DFT results

Task: estimate the RPBE result for a near-interface Si-O bond (regular, non-defective) in SiO2 on polar-face 4H-SiC, structural model 3 (0.2 Å into the amorphous SiO2 from interface 1, the Si face, (0001), of 4H-SiC against SiO2, total charge 0, reaction: Si-O + H2O → Si-OH + H-O) (remark: one path at one site in one model; a route with other bond changes is lower; HSE06 and r2SCAN have different tops; r2SCAN's zero-point terms may not suit the hybrids; not checked against measurements).
Answer: energy at the top of the minimum-energy path relative to the unreacted neutral site and isolated H2O 2.20 eV

Task: estimate the r2SCAN+rVV10 result for a regular As-As bond near the interface of Al2O3 on As-terminated GaAs(001) (1.5 Å into the GaAs from interface 2, the lower As-terminated (001) face of GaAs against Al2O3, total charge 0, reaction: As-As + H2O → As-OH + H-As) (remark: one path at one site in one model; may include a change elsewhere in the stack; more than one step, with one saddle converged; not checked against measurements).
Answer: energy at the top of the minimum-energy path relative to the unreacted neutral site and isolated H2O 1.09 eV